[GFN1-xTB (tight binding)] wurtzite GaP (space group P63mc), +1.12% shear strain between [1-100] and [11-20]: E_strained − E_unstrained = 0.339 meV per atom, shear component of the stress tensor = 0.438 GPa
[r²SCAN] rhombohedral BiS₃Sc (space group R3c), (0001) plane strained biaxially by +1%: E_strained − E_unstrained = 1.490 meV per atom, half-trace of the in-plane stress tensor (compression negative) = 1.049 GPa
[r²SCAN] Cd3SSe2 (space group P3m1), +3.6% uniaxial strain along [0001], other dimensions held: E_strained − E_unstrained = 8.601 meV per atom, uniaxial stress σ (positive in tension) = 2.988 GPa
[r²SCAN] simple cubic silicon, (001) plane strained biaxially by +1.5% (remark: doubtful: the k-mesh, or the interpolation on it, may be too coarse): E_strained − E_unstrained = 6.454 meV per atom, half-trace of the in-plane stress tensor (compression negative) = 3.786 GPa
[PET-MAD-S 1.6 (machine-learned potential)] cubic As₄Si₃ (space group P4̄3m), [111] axis strained uniaxially by -1.5%: E_strained − E_unstrained = 1.993 meV per atom, uniaxial stress σ (positive in tension) = -1.953 GPa
[PET-OMat-S (machine-learned potential)] cubic hafnium(IV) nitride, [111] axis strained uniaxially by +2.4%: E_strained − E_unstrained = 4.733 meV per atom, uniaxial stress σ (positive in tension) = 5.605 GPa
[LDA] monoclinic ordered Mg₀.₅Hg₀.₅S (space group Cm), (001) plane strained biaxially by -2%: E_strained − E_unstrained = 3.459 meV per atom, half-trace of the in-plane stress tensor (compression negative) = -1.175 GPa
[PET-OMat-S (machine-learned potential)] tetragonal CoCu₆Pt (space group P4/mmm), under biaxial strain of +2.4% in the (001) plane, other dimensions fixed: E_strained − E_unstrained = 13.48 meV per atom, half-trace of the in-plane stress tensor (compression negative) = 6.925 GPa
[r²SCAN] tetragonal PPt₅Ti (space group P4/mmm), (001) plane strained biaxially by +3% (remark: doubtful): E_strained − E_unstrained = 25.24 meV per atom
[MACE-MPA-0 (machine-learned potential)] Ba2PtO2F2 (space group I4/mmm), -3.6% biaxial strain in the (110) plane, other dimensions held: E_strained − E_unstrained = 27.91 meV per atom, half-trace of the in-plane stress tensor (compression negative) = -7.666 GPa
[PET-OMAD-S (machine-learned potential)] orthorhombic GaNZr₃ (space group Cmcm), [001] axis strained uniaxially by -1%: E_strained − E_unstrained = 1.151 meV per atom, uniaxial stress σ (positive in tension) = -2.161 GPa
[PET-OMAD-S (machine-learned potential)] rock-salt titanium carbide, [110] axis strained uniaxially by -0.5%: E_strained − E_unstrained = 0.305 meV per atom, uniaxial stress σ (positive in tension) = -1.906 GPa
[PBEsol+D3] tetragonal Mg₂N₄SiSn (space group I4̄), under biaxial strain of -4.5% in the (001) plane, other dimensions fixed: E_strained − E_unstrained = 54.71 meV per atom, half-trace of the in-plane stress tensor (compression negative) = -17.47 GPa
[r²SCAN] ordered W₀.₅Mo₀.₅O₃, 2D sheet, ε_biax = -1% in plane: E_strained − E_unstrained = 2.886 meV per atom, mean normal membrane stress (tension positive) = -2.387 N/m
[r²SCAN] monoclinic ordered In₀.₈Al₀.₂As (space group Cm), (100) plane strained biaxially by +0.75%: E_strained − E_unstrained = 1.091 meV per atom, half-trace of the in-plane stress tensor (compression negative) = 0.867 GPa
[rVV10] beta-indium monoselenide, [0001] axis strained uniaxially by +2%: E_strained − E_unstrained = 1.089 meV per atom, uniaxial stress σ (positive in tension) = 0.551 GPa
[PET-OMat-S (machine-learned potential)] β-Li3PO4 (space group Pmn21), -2% uniaxial strain along [100]: E_strained − E_unstrained = 1.215 meV per atom, uniaxial stress σ (positive in tension) = -1.925 GPa
[GGA-PBEsol] tetragonal Pt₄Sc₅Sn (space group P4/mmm), [100] axis strained uniaxially by +1.6% (remark: doubtful: the k-mesh, or the interpolation on it, may be too coarse): E_strained − E_unstrained = 0.057 meV per atom, uniaxial stress σ (positive in tension) = 0.244 GPa
[rigid-ion Morse (force field)] tetragonal Cu₂O₂Sr (space group I4₁/amd), [110] axis strained uniaxially by +1.5% (remark: doubtful: it relaxed to a cell whose proportions differ from the given one's by over 8%): E_strained − E_unstrained = 0.436 meV per atom, uniaxial stress σ (positive in tension) = 0.692 GPa
[MACE-MPA-0 (machine-learned potential)] monoclinic HfNiSi₄Zr₂ (space group Pm), under biaxial strain of -2.25% in the (010) plane, other dimensions fixed: E_strained − E_unstrained = 17.14 meV per atom, half-trace of the in-plane stress tensor (compression negative) = -7.996 GPa
[GGA-PBEsol] tetragonal BaCaCoMnO₅ (space group I4/mmm), [001] axis strained uniaxially by +1% (remark: doubtful): E_strained − E_unstrained = 0.562 meV per atom, uniaxial stress σ (positive in tension) = 1.619 GPa
[PET-OMAD-S (machine-learned potential)] orthorhombic BrF₃PdTl₂ (space group Amm2), shear strain of +2.25% between the [001] and [100] directions: E_strained − E_unstrained = 0.229 meV per atom, shear component of the stress tensor = 0.153 GPa
[GGA-PBEsol] SrHg2InBi (space group C2/m), +1% biaxial strain in the (010) plane: E_strained − E_unstrained = 0.840 meV per atom, half-trace of the in-plane stress tensor (compression negative) = 0.391 GPa
[GGA-PBEsol] stannite copper zinc germanium selenide, (100) plane strained biaxially by +1%: E_strained − E_unstrained = 1.042 meV per atom, half-trace of the in-plane stress tensor (compression negative) = 0.781 GPa
[PET-OMAD-S (machine-learned potential)] hexagonal Bi₂In (space group P6/mmm), ε = +1.6% along [11̄00], all other strain components zero: E_strained − E_unstrained = 1.363 meV per atom, uniaxial stress σ (positive in tension) = 0.905 GPa
[PET-OMat-S (machine-learned potential)] trigonal Cd₃MgSeTe₃ (space group P3m1), (0001) plane strained biaxially by -3.6%: E_strained − E_unstrained = 18.97 meV per atom, half-trace of the in-plane stress tensor (compression negative) = -2.525 GPa
[rVV10] triclinic C₁₄H₁₂N₂O₄ (space group P1̄), (001) plane strained biaxially by -0.8%: E_strained − E_unstrained = 0.052 meV per atom, half-trace of the in-plane stress tensor (compression negative) = -0.103 GPa
[PET-OMat-S (machine-learned potential)] tetragonal AuHf₂Ni₂ (space group P4/mbm), (100) plane strained biaxially by -3%: E_strained − E_unstrained = 21.97 meV per atom, half-trace of the in-plane stress tensor (compression negative) = -7.449 GPa
[SevenNet-l3i5 (machine-learned potential)] TiAl3-type Pd₃Ta, [100] axis strained uniaxially by +0.8%: E_strained − E_unstrained = 0.322 meV per atom, uniaxial stress σ (positive in tension) = 0.839 GPa
[CHGNet 0.3.0 (machine-learned potential)] orthorhombic CoGeMn, shear strain of +3.38% between the [100] and [001] directions: E_strained − E_unstrained = 1.054 meV per atom, shear component of the stress tensor = 0.732 GPa
[PET-OMat-S (machine-learned potential)] cubic Au₂Pb (space group Fd3̄m), (001) plane strained biaxially by -1%: E_strained − E_unstrained = 0.338 meV per atom, half-trace of the in-plane stress tensor (compression negative) = -0.242 GPa
[r²SCAN] hexagonal FHOSr (space group P6₃mc), shear strain of +3% between the [11̄00] and [112̄0] directions: E_strained − E_unstrained = 0.757 meV per atom, shear component of the stress tensor = 0.601 GPa